| crystal | functional | shortest Ga-Ga distance [Å] | d_min(Ga-O) [Å] | shortest O-O distance [Å] |
|---|---|---|---|---|
| β-Ga2O3 (-101)-TB | r²SCAN | 3.04 | 1.79 | 2.34 |